Simulation summary

With r²SCAN+rVV10, we obtain for a neutral P atom on Sb's site in clean GaSb (110) (in-plane supercell area 1.58 nm²) a Bader charge of the P atom (in the top atomic layer) of -0.80 e, a Bader charge of the P atom (in the second atomic layer) of -0.88 e, a Bader charge of the P atom (in the third atomic layer) of -0.86 e, a Bader charge of the P atom (in the fourth atomic layer) of -0.86 e and a Bader charge of the P atom (in the sixth atomic layer) of -0.86 e.